DFT results

With DFT (r2SCAN), we obtain for monoclinic NaCaScO3 (C2) a ΔH_f of -3.1 eV atom⁻¹. Calculations on vulcanite CuTe with hybrid DFT (HSE06) yield a mass density of 6.50 g/cm³. Experiment gives CuTe (Pmmn) a density of 7.1 g/cm³ (vulcanite, calculated from X-ray cell). Calculations on cubic La2MnGeO6 (Pn-3) with r2SCAN+U yield a mass density of 6.77 g/cm³ and an energy relative to competing phases of 38 meV/atom. Calculations on orthorhombic Cs5Na3Br8 (Pmmm) (gap: G0W0, wavelength: 589, thickness: 500) with r2SCAN+rVV10 with independent particles and G0W0's gap, at 589 nm yield a real part of the refractive index at 589 nm (provided the direct gap exceeds the photon energy) of 1.61 and an optical birefringence at λ = 589 nm (provided ħω is below the direct bandgap) of 0.002. With r2SCAN+U, we obtain for triclinic Cs3Fe2W9O30 (P1) a ΔH_f of -2.2 eV atom⁻¹. With r2SCAN+rVV10, we obtain for monoclinic Cu2SeS3 (Pm) a magnetic moment per atom of 0.0 μB per atom. With r2SCAN+U, we obtain for NaNiO2 (P2/c) a theoretical E_g^dir of 1.06 eV. Calculations on monoclinic LiMn3Fe2S6 (C2) (transition: Curie) with r2SCAN linear response, mean field yield a Curie temperature T_C in the mean-field approximation (linear-response method) of 742 K. With DFT (r2SCAN), we obtain for orthorhombic K2FeO4 (Pnma) a mean atomic volume of 16 A^3/atom. With DFT-PBE, we obtain for rhombohedral Zr2PTe2 (R-3m) a mass density of 5.96 g/cm³, an energy relative to competing phases of -33 meV/atom, a cohesive energy per atom of 5.28 eV atom⁻¹ and a total density of states (TDOS) at E_F of 0.387 per eV per atom. Calculations on CoMnFeO4 (C2/c) with r2SCAN+U yield a mean atomic volume of 11 A^3/atom. Calculations on Cs2NaLaI6 (Fm-3m) with DFT-PBE yield a mean atomic volume of 50 A^3/atom. With DFT (r2SCAN), we obtain for tetragonal ThCo2Ge2 (I4/mmm) a mass density of 9.86 g/cm³, a cohesive energy per atom of 5.20 eV atom⁻¹ and a total density of states (TDOS) at E_F of 0.509 per eV per atom. With DFT (r2SCAN), we obtain for cubic Ca2NiH6 (Fm-3m) a highest magnetic moment on any atom of 0.94 μ_B, a magnetisation μ_0M of 0.00 T, a magnitude of the spin polarization at the Fermi level of 0.0 % and an energy advantage of parallel spin alignment over the best alternative arrangement of -170 meV per magnetic atom. With r2SCAN+U, we obtain for rhombohedral ZrV2O7 (R-3m) a ΔH_f of -2.8 eV atom⁻¹. Calculations on orthorhombic ErPd2Si (Pnma) with DFT (r2SCAN) yield a mean atomic volume of 17 A^3/atom. With r2SCAN+U, we obtain for NiMnO2 (R-3m) a magnetic moment per atom of 0.0 μB per atom. With DFT-PBE, we obtain for trigonal Lu4O4NCl (P-3m1) a theoretical E_g^dir of 2.40 eV. Calculations on monoclinic Ni9Mo2O16 (C2/m) with r2SCAN+U (remark: the magnetic order is undecided) yield a highest magnetic moment on any atom of 1.67 μ_B, a magnetisation μ_0M of 0.16 T and an energy advantage of parallel spin alignment over the best alternative arrangement of -50 meV per magnetic atom. With DFT (r2SCAN), we obtain for Ti3CuP2 (P-4m2) a magnetic moment per atom of 0.0 μB per atom. Calculations on RbCaFe4As4 (P4/mmm) with DFT (r2SCAN) yield a highest magnetic moment on any atom of 2.85 μ_B, a magnetisation μ_0M of 0.00 T, a magnitude of the spin polarization at the Fermi level of 0.0 % and an energy advantage of parallel spin alignment over the best alternative arrangement of -163 meV per magnetic atom. With DFT-PBE, we obtain for anatase-type ZrO2 (I41/amd) a magnetic moment per atom of 0.0 μB per atom. Calculations on orthorhombic Cs3AgSn4 (Pmmn) with DFT (r2SCAN) yield a magnetic moment per atom of 0.0 μB per atom. Calculations on Rb4CuO2I2 (Fmmm) with r2SCAN+rVV10 yield a highest magnetic moment on any atom of 0.58 μ_B, a magnetisation μ_0M of 0.00 T and an energy advantage of parallel spin alignment over the best alternative arrangement of -8 meV per magnetic atom. With a test of r2SCAN+U's magnetic order (no splitting calculated), we obtain for trigonal Ba3NiTa2O9 (P-3m1) a mean AM spin splitting at the HSE06 level of 0.000 eV. With DFT-PBE, we obtain for B2 OsAl a mass density of 13.12 g/cm³, an energy relative to competing phases of 37 meV/atom, a cohesive energy per atom of 6.29 eV atom⁻¹ and a total density of states (TDOS) at E_F of 0.67 per eV per atom. In experiments on OsAl (Pm-3m), the density is 13.288 g/cm³ (X-ray). With r2SCAN+rVV10, we obtain for monoclinic Cs2In3Sb3Te (Cm) a shear modulus of 10 GPa and a Young's modulus E of 26 GPa. Calculations on orthorhombic Ca2WPN5 (Ima2) with DFT (r2SCAN) yield a theoretical energy band gap of 1.3 eV. With DFT (r2SCAN), we obtain for tetragonal RuRhAs (P4/nmm) a mean atomic volume of 15 A^3/atom. With DFT-PBE, we obtain for tetragonal MnNi2Cu (P4/mmm) a mean atomic volume of 12 A^3/atom. Calculations on monoclinic K4Mn3FeTe8 (C2) with DFT (r2SCAN) yield a mass density of 4.36 g/cm³, an energy relative to competing phases of 123 meV/atom, a cohesive energy per atom of 2.93 eV atom⁻¹ and a total density of states (TDOS) at E_F of 0.42 per eV per atom. With r2SCAN+rVV10, we obtain for orthorhombic Cs2TiS3 (Cmcm) a mean atomic volume of 31 A^3/atom.